formula & space group & case & functional & result \\
\hline
ZrPt₂S₅Se & P3m1, trigonal & - & vdW-DF3-opt2 & volume 19.9 Å³/atom \\
KBrCl₂ & R3̄m, rhombohedral & - & LDA & elastic Debye temperature 167.9 K \\
In₄P₃As & Pmm2, orthorhombic & - & r²SCAN & calculated band gap 0.75 eV \\
PdAuAgIn₂ & P3m1, trigonal & - & PBEsol & calculated band gap 0.00 eV \\
LiLu₂TaO₆ & P2₁/c, monoclinic & - & PBEsol & shear modulus (Hill average) 60.10 GPa; Young's modulus (Hill average) 150.7 GPa; Poisson's ratio (Hill average) 0.254; longitudinal speed of sound in a polycrystal 4.458 km/s; transverse speed of sound in a polycrystal 2.560 km/s \\
MoSi2-type Au₂Al & - & - & r²SCAN & density of states within about 0.2 eV of the Fermi level 0.225 states/eV per atom; mean Fermi velocity 12.26 10⁵ m/s \\
CaPt3P & I4mm & - & PBEsol & bulk modulus 166 GPa \\
BeZn₂CdSeTe₃ & Pm, monoclinic & at a pressure of 8 GPa & HSE06 & calculated smallest direct gap 2.021 eV \\
Al₂PBi & I4̄2d, tetragonal & +3% uniaxial strain parallel to [001] & PBEsol on HSE06 bands with spin–orbit coupling & electron mobility at 300 K (mean over directions) 528.8 cm²/(V s); electron mobility at 300 K (along the stress) 489.1 cm²/(V s) \\
TaIrAl & Imma, orthorhombic & - & r²SCAN+rVV10 & formation energy -0.64 eV/atom \\
CdGa2O4 & P-42m & -1.2% biaxial strain in the (001) plane & r²SCAN & static dielectric constant 7.6 \\
Hf3CO2 & I4/mmm & - & PBEsol & formation energy -1.88 eV/atom \\
AuInTe₂ & P4̄m2, tetragonal & - & r²SCAN & formation energy -0.29 eV/atom \\
BaSr₃Mg₂P₄ & Cm, monoclinic & - & PBEsol & volume 27.0 Å³/atom \\
Ga₂BSb₃ & Imm2, orthorhombic & - & PBEsol & formation energy 0.12 eV/atom \\
MgCdSTe & R3m, rhombohedral & +2% (0001) biaxial strain, out-of-plane dimension fixed & MS1 & energy relative to the unstrained cell 6.812 meV/atom; mean in-plane stress, positive in tension 1.952 GPa \\
Sc₇In & Fm3̄m, cubic & - & LDA & lowest optical phonon at the zone centre (negative if imaginary) 83.54 cm⁻¹ \\
AuS2 & Pa-3 & - & PBEsol & density of states within about 0.4 eV of the Fermi level 0.428 states/eV per atom; elastic constant C11 62.34 GPa; elastic constant C12 100.6 GPa; elastic constant C44 22.45 GPa \\
Hf₂W₃ & R3̄m, rhombohedral & at the lattice parameters of Ti₂W₃ & HSE06 & calculated band gap 0.00 eV \\
RhPt2Al4 & R-3m & - & PBEsol & density of states within about 0.2 eV of the Fermi level 0.152 states/eV per atom; shear modulus (Hill average) 90.86 GPa; Young's modulus (Hill average) 232.4 GPa; elastic constant C11 301.2 GPa; elastic constant C12 118.1 GPa; elastic constant C13 111.2 GPa \\
HfCu3SeS3 & R3m & - & PBEsol & longitudinal speed of sound in a polycrystal 3.365 km/s; transverse speed of sound in a polycrystal 1.845 km/s; elastic Debye temperature 223.1 K \\
SiSSe & Ima2, orthorhombic & +1% equibiaxial strain in (010) & HSE06+D3 & calculated smallest direct gap 3.804 eV \\
Ga4PN3 & Pm-3m & - & r²SCAN & volume 11.4 Å³/atom \\
WNbC₂ & R3m, rhombohedral & - & r²SCAN & lowest optical phonon at the zone centre (negative if imaginary) 157.8 cm⁻¹ \\